Simulation summary

With DFT (r2SCAN), we obtain for La–Hf–O–N glass (42.1 at.% La, 2.2 at.% Hf, 31.7 at.% O and 23.9 at.% N) (remark: a learned potential made the glass) a static dielectric constant ε0 of 31.0.

With r2SCAN+rVV10, we obtain for amorphous Si93Zr7 oxynitride with 69% N (remark: a learned potential made the glass) a mass density ρm of 3.030 g/cc, a modulus of elasticity in tension of 180 GPa, an average coordination number of the cations of 4.14, an average nearest-neighbor bond length of 1.757 Å and a ΔE_form of -1.61 eV atom⁻¹.

Calculations on Al–Si–O–N glass (21.5 at.% Al, 16.9 at.% Si, 53 at.% O and 8.6 at.% N) with r2SCAN with HSE06's shift (remark: a learned potential made the glass) yield a calculated Eg (Tauc) of 5.71 eV and a refractive index at a wavelength of 633 nm of 1.647.

Calculations on Si–La–Al–O glass (17.2 at.% Si, 14.3 at.% La, 5.1 at.% Al and 63.4 at.% O) with r2SCAN with HSE06's shift (remark: a learned potential made the glass) yield a refractive index at a wavelength of 633 nm of 1.768.

With r2SCAN with HSE06's shift, we obtain for Si–B–O–N glass (31.2 at.% Si, 8.3 at.% B, 32.1 at.% O and 28.5 at.% N) (remark: a learned potential made the glass) a calculated Eg (Tauc) of 4.98 eV and a refractive index at a wavelength of 633 nm of 1.735.

With r2SCAN+rVV10, we obtain for GeTeSe glass (atomic ratio Ge:Te:Se = 30:46:24) (remark: a learned potential made the glass) a mass density ρm of 5.059 g/cc, a modulus of elasticity in tension of 20.8 GPa, a mean coordination number ⟨r⟩ of 2.63, an average nearest-neighbor bond length of 2.574 Å and a ΔE_form of -0.0267 eV atom⁻¹.

Calculations on Si–O–N glass (39.8 at.% Si, 21.1 at.% O and 39.1 at.% N) with r2SCAN+rVV10 (remark: a learned potential made the glass) yield a mass density ρm of 2.853 g/cc, a modulus of elasticity in tension of 193 GPa, an average coordination number of the cations of 4.03, an average nearest-neighbor bond length of 1.711 Å and a ΔE_form of -1.63 eV atom⁻¹.

With r2SCAN+rVV10, we obtain for Si–Al–O glass (27.9 at.% Si, 6.5 at.% Al and 65.6 at.% O) (remark: a learned potential made the glass) a mass density ρm of 2.299 g/cc, a modulus of elasticity in tension of 73.9 GPa, an average coordination number of the cations of 4.00, an average nearest-neighbor bond length of 1.640 Å and a ΔE_form of -2.99 eV atom⁻¹.

Calculations on Al–Hf–Mg–O glass (15.1 at.% Al, 13.1 at.% Hf, 11.5 at.% Mg and 60.3 at.% O) with r2SCAN+rVV10 (remark: a learned potential made the glass) yield a mass density ρm of 5.755 g/cc, a modulus of elasticity in tension of 145 GPa, an average coordination number of the cations of 5.27, an average nearest-neighbor bond length of 1.987 Å and a ΔE_form of -3.34 eV atom⁻¹.

Calculations on GeSbTeSe glass (atomic ratio Ge:Sb:Te:Se = 20:19:28:33) with DFT (r2SCAN) (remark: a learned potential made the glass) yield a static dielectric constant ε0 of 24.5.

Calculations on La–Hf–Mg–O glass (31.2 at.% La, 4.4 at.% Hf, 4.4 at.% Mg and 60 at.% O) with r2SCAN with HSE06's shift (remark: a learned potential made the glass) yield a calculated Eg (Tauc) of 5.00 eV and a refractive index at a wavelength of 633 nm of 2.057.

Calculations on Zr–La–Y–O glass (22.1 at.% Zr, 7.1 at.% La, 6.4 at.% Y and 64.4 at.% O) with r2SCAN with HSE06's shift (remark: a learned potential made the glass) yield a calculated Eg (Tauc) of 5.13 eV and a refractive index at a wavelength of 633 nm of 2.112.

Calculations on amorphous Ge32Sn12Te41Se15 with r2SCAN+rVV10 (remark: a learned potential made the glass) yield a mass density ρm of 5.519 g/cc, a modulus of elasticity in tension of 27.3 GPa, a mean coordination number ⟨r⟩ of 2.87, an average nearest-neighbor bond length of 2.728 Å and a ΔE_form of -0.0608 eV atom⁻¹.

Calculations on SiAsSe glass (atomic ratio Si:As:Se = 21:46:33) with r2SCAN with HSE06's shift (remark: a learned potential made the glass; this method failed a lab check: Tauc gap, between like materials) yield a calculated Eg (Tauc) of 1.61 eV.

With DFT (r2SCAN), we obtain for amorphous Si75Ca25 oxynitride with 18% N (remark: a learned potential made the glass) a static dielectric constant ε0 of 7.44.

With DFT (r2SCAN), we obtain for Si–Ta–O glass (15.4 at.% Si, 15.4 at.% Ta and 69.2 at.% O) (remark: a learned potential made the glass) a static dielectric constant ε0 of 8.85.